{"formula": "In3Ga5Se5S3", "sg": "P3m1, #156", "case": "neutral S-on-Se antisite (site 2 of 5), supercell of 64 atoms", "xc": "r2SCAN+D3(BJ)", "theoretical widest band gap in the vicinity of the Fermi level [eV]": 1.236, "theoretical E_gap (HOMO-LUMO) [eV]": 1.236}
{"formula": "Sc4Zr", "sg": "I4/m, #87", "xc": "PET-OMAD-S (machine-learned potential)", "softest optical mode frequency at q = 0 (negative if unstable) [cm^-1]": 100.7}
{"formula": "LiLa2FeO6", "sg": "R-3", "case": "Pd substituting for Li, 1 in 4", "xc": "HSE03", "remark": "not the ground state", "theoretical widest band gap in the vicinity of the Fermi level [eV]": 2.134, "theoretical E_gap (HOMO-LUMO) [eV]": 2.134, "total spin moment ms of the cell [μB]": 15, "maximum local spin moment [μB]": 3.348}
{"formula": "V2CoPd", "sg": "P4/mmm", "case": "(110) surface, 7.4 Å film", "xc": "HSE06", "density of states within about 0.2 eV of the Fermi energy [states/eV per atom]": 0.632}
{"formula": "(100)-oriented CdHg2Zn2Se5 surface", "sg": "I-4m2, #119", "case": "thickness t = 8.3 Å", "xc": "HISS", "electron affinity (EA) [eV]": 4.18}
{"formula": "monoclinic arsenic telluride", "case": "vanadium-on-Te substitution (site 3 of 3), 1 out of 18", "xc": "HSE06+D3(BJ)", "remark": "doubtful: the k-mesh, or the interpolation on it, may be too coarse", "total spin moment ms of the cell [μB]": 1}
{"formula": "(100)-oriented CaRuGa2 surface", "sg": "Pnma, #62", "case": "thickness t = 11.0 Å", "xc": "HISS", "remark": "doubtful: it includes the strain energy of another functional's geometry", "surface formation energy [J/m²]": 1.36}
{"formula": "Cs4Sn3PbBr12", "sg": "I4/m, #87", "xc": "HSE06", "crystal density [g/cm3]": 4.250, "mean nearest-neighbour distance [angstrom]": 3.113, "lattice parameter a [angstrom]": 11.62, "cell parameter along the c axis [angstrom]": 11.88, "average distance from Pb to its 6 nearest neighbors [angstrom]": 2.996, "average distance from Sn to its 6 nearest neighbors [angstrom]": 2.953}
{"formula": "Ba2RhNi", "sg": "R3m, #160", "case": "neutral Ba vacancy (site 1 of 2), supercell of 28 atoms", "xc": "SOGGA", "density of states within about 0.4 eV of the Fermi energy [states/eV per atom]": 1.203, "spin polarization near EF [%]": 2.24, "total spin moment ms of the cell [μB]": 2.105, "maximum local spin moment [μB]": 0.044}
{"formula": "ZnTa2O6 (zinc tantalate)", "sg": "P42/mnm, #136", "xc": "r²SCAN", "heat of formation [eV atom⁻¹]": -2.78}
{"formula": "Ca2MgHg3O6", "sg": "C2/m", "xc": "PBEsol", "average electronic part of the relative permittivity": 4.548, "directionally averaged long-wavelength refractive index": 2.132}
{"formula": "Nb2Rh9Zn", "sg": "P4/mmm, #123", "xc": "N12", "density of states within about 0.4 eV of the Fermi energy [states/eV per atom]": 0.896}
{"formula": "(010)-oriented Cu2HgGeS3Te surface", "sg": "Cm, #8", "case": "thickness t = 11.9 Å", "xc": "r²SCAN", "electron affinity (EA) [eV]": 4.79}
{"formula": "(100)-oriented BeCdSe2 surface", "sg": "Pna21, #33", "case": "thickness t = 13.5 Å", "xc": "PBEsol", "valence band maximum below the vacuum level [eV]": 5.86}
{"formula": "KAuGa2Te4", "sg": "I-4, #82", "xc": "WC", "remark": "doubtful: it includes the strain energy of another functional's geometry", "energy of mixing ΔE_mix (reference states: AuGaTe2 and KGaTe2, both in space group I-42d) [meV/atom]": 109.9}
{"formula": "CaIn2Te2S2", "sg": "C2, #5", "xc": "PET-MAD-S 1.6+D3(BJ) (machine-learned potential)", "remark": "doubtful: the cell and its end members may not have kept one structure", "energy of mixing ΔE_mix (reference states: CaIn2Te4 and CaIn2S4, both in space group I422) [meV/atom]": 38.91}
{"formula": "Ru3Rh2Co7", "sg": "P3m1, #156", "case": "Pt-on-Rh substitution (site 2 of 2), doped with 25% platinum", "xc": "MGGAC", "remark": "doubtful: differences from other cells or methods may come from unequal k-meshes, smearings or other settings", "total spin moment ms of the cell [μB]": 28.25}
{"formula": "Ba2SbTe5", "sg": "I4mm", "case": "As substituting for Sb, 1 in 4", "xc": "vdW-DF2", "remark": "doubtful", "ΔE_sub [eV]": 0.27}
{"formula": "TaNiGa", "sg": "I4mm, #107", "xc": "PET-OMat-S (machine-learned potential)", "heat of formation [eV atom⁻¹]": -0.28}
{"formula": "(100)-oriented LaPdNiGe2 surface", "sg": "P4/nmm, #129", "case": "thickness t = 6.3 Å", "xc": "SevenNet-l3i5 (machine-learned potential)", "surface formation energy [J/m²]": 0.94}
{"formula": "Rb2PbTe2", "sg": "Ibam, #72", "case": "Sn-on-Pb substitution, 1 out of 6", "xc": "HSE06", "theoretical widest band gap in the vicinity of the Fermi level [eV]": 1.737, "theoretical E_gap (HOMO-LUMO) [eV]": 1.737}
{"formula": "SnGe2Si9", "sg": "Cm, #8", "case": "In-on-Sn substitution, 1 out of 4", "xc": "HSE06", "theoretical widest band gap in the vicinity of the Fermi level [eV]": 0.397, "theoretical E_gap (HOMO-LUMO) [eV]": 0.000}
{"formula": "Ba6SiGeO2", "sg": "I-42m, #121", "xc": "SG4", "remark": "doubtful: the gap is so narrow that the bands may be crossed or inverted", "theoretical VBM–CBM gap [eV]": 0.04}
{"formula": "(001)-oriented AuAl surface", "sg": "P4/nmm, #129", "case": "thickness t = 5.3 Å", "xc": "r2SCAN+D4", "surface formation energy [J/m²]": 1.06}
{"formula": "ZrCu4Al", "sg": "F-43m, #216", "case": "Si-on-Al substitution, 1 out of 4", "xc": "r2SCAN+SOC", "density of states within about 0.4 eV of the Fermi energy [states/eV per atom]": 0.571}
{"formula": "(100)-oriented Ru2Rh3Pt4 surface", "sg": "C2/m, #12", "case": "thickness t = 10.9 Å", "xc": "r2SCAN+SOC", "work function φ [eV]": 5.06}
{"formula": "(0001)-oriented MoPt3Pd3 surface", "sg": "P63/m, #176", "case": "thickness t = 9.0 Å", "xc": "optB88-vdW", "density of states within about 0.2 eV of the Fermi energy [states/eV per atom]": 0.934}
{"formula": "Co12Cu3Pd", "sg": "P-6m2, #187", "xc": "EAM (force field)", "elastic stiffness constant C44 [GPa]": 53.71, "highest Gamma-point phonon wavenumber of the calculated cell [cm^-1]": 307.9, "energy of mixing ΔE_mix (reference states: Co3Cu and Co3Pd, both in space group P-6m2) [meV/atom]": -3.289, "Voigt-Reuss-Hill Poisson ratio ν_VRH": 0.340, "vL (polycrystal) [km/s]": 5.208, "polycrystalline transverse sound velocity [km/s]": 2.562}
{"formula": "ScInCrO6", "sg": "Fmm2, #42", "xc": "LAK", "theoretical VBM–CBM gap [eV]": 2.03}
{"formula": "NbMo3S4Se4", "sg": "Cm", "case": "sheet, 2 layers", "xc": "HSE06+D3(BJ)", "density of states within about 0.2 eV of the Fermi energy [states/eV per atom]": 0.208}
{"formula": "(010)-oriented MnAlSi surface", "sg": "Pnma, #62", "case": "thickness t = 9.1 Å", "xc": "PBEsol", "maximum local spin moment [μB]": 2.896}
{"formula": "Ti2W10Al3Cu", "sg": "Fmm2, #42", "xc": "PBEsol", "volume [Å3/atom]": 15.1}